{"compound": "gaseous Sc(NH2)(NEtMe)2", "system": "name: amidobis(ethylmethylamido)scandium", "method": "ωB97M-V//ωB97X-D3(BJ)", "Sc 4s AO contribution to the excess-electron MO (optimized anion) [%]": 35, "Sc 3d AO contribution to the excess-electron MO (optimized anion) [%]": 30, "fraction of the relaxed anion's excess-electron orbital outside the occupied free-atom shells [%]": 29, "RMS orbital radius of the additional electron in the relaxed negative ion [Å]": 2.7}